DFT results

Q: What does DFT-PBEsol give for a (10-10)-oriented Ti6Bi2P surface in P-62m (12.5 Å thick film)?
A: The density of states within about 0.2 eV of the Fermi energy is 0.879 states/eV per atom.

Q: What does mBEEF give for a neutral missing nitrogen atom (site 1 of 3) in PbN3Cl in P21/m (40-atom supercell, referenced to the pure elements) (remark: doubtful: it includes the strain energy of another functional's geometry)?
A: The E_form is -0.02 eV.

Q: What does MACE-MPA-0+D3(BJ) (machine-learned potential) give for a 2D sheet of AsSeCl in P21/m (number of layers: 1)?
A: The cleavage energy Ecl is 0.27 J m⁻².

Q: What does DFT-HSE06 give for a (110)-oriented Cs2SiH6 surface in Fm-3m (11.8 Å thick film)?
A: The film thickness measured between the outermost atomic centers is 11.10 Å and the minimum distance between any two atoms is 1.583 Å.

Task: estimate the DFT-r2SCAN result for a substitutional nitrogen impurity at the oxygen site (3-fold site) in SrMgS2O8 in R-3 (1/24 substitution).
Answer: total spin moment ms of the cell 1 Bohr magnetons and maximum local spin moment 0.540 Bohr magnetons

Q: What does SCAN+rVV10 give for a (100)-oriented CaPdBN surface in P4/nmm (16.8 Å thick film) (remark: doubtful)?
A: The electron work function is 3.26 eV.

Task: estimate the DFT-HSE06 result for a substitutional iron impurity at the tungsten site in 2H-tungsten(IV) selenide in P63/mmc (1/8 substitution).
Answer: calculated HOMO-LUMO energy gap ΔEHL 0.100 eV, total spin moment ms of the cell 2 Bohr magnetons and maximum local spin moment 3.096 Bohr magnetons

Q: What does DFT-r2SCAN give for the (0001) surface of IrPd3As8 in R-3 (3.5 Å film) (remark: doubtful: the cells may differ in a second way, such as a distortion that only some of them made, so their differences needn't come from the stated change)?
A: The electron work function is 4.92 eV.

Task: estimate the HSE06+D3(BJ) result for diarsenic pentasulfide (As2S5) in C2/c.
Answer: calculated width of the largest electronic gap close to EF 2.173 eV and calculated HOMO-LUMO energy gap ΔEHL 2.173 eV
Measurements on As2S5 (amorphous) find an optical gap of 2.2 eV (optical absorption edge).

Q: What does SOGGA give for a neutral Cl vacancy (site 1 of 2) in BaZnCl4 in Pbcn (24-atom cell)?
A: The total spin moment ms of the cell is 1.001 Bohr magnetons and the maximum local spin moment is 0.244 Bohr magnetons.

Q: What does PBEsol+DMFT give for Ca2Ru3O10 in C2/m?
A: The maximum long-time d-shell magnetic moment in the paramagnetic phase is 0.834 Bohr magnetons, the maximum short-time (τ = 0) d-shell moment is 1.821 Bohr magnetons and the quasi-particle mass in units of the bare band mass is 1.671.

Task: estimate the DFT-PBEsol result for Au5Zn2Al2 in C2/m.
Answer: lowest zone-center optical phonon frequency (negative if imaginary) 31.68 cm-1

Q: What does DFT (LDA) give for a substitutional antimony impurity at the silicon site (site 1 of 2) in MoSi7C8 in I-4m2 (1/14 substitution) (remark: doubtful: it includes the strain energy of another functional's geometry)?
A: The substitution energy is 3.91 eV.

Q: What does r2SCAN+SOC give for a substitutional selenium impurity at the boron site in tungsten hemiboride (W2B) in I4/mcm (1/8 substitution)?
A: The density of states within about 0.4 eV of the Fermi energy is 0.510 states/eV per atom.

Q: What does DFT-r2SCAN give for a (110)-oriented Nb5Ru surface in P4/mmm (6.8 Å thick film)?
A: The mean nearest-neighbour distance is 2.733 Å, the film thickness measured between the outermost atomic centers is 4.611 Å and the minimum distance between any two atoms is 2.565 Å.

Q: What does DFT-HSE06 give for a substitutional hafnium impurity at the lutetium site in lutetium aluminum garnet (Lu3Al5O12) (1/12 substitution)?
A: The cell length a is 11.89 Å, the ⟨dNN⟩ (dopant site, 8-fold coordination) is 2.308 Å and the change in average atomic volume is -0.331 %.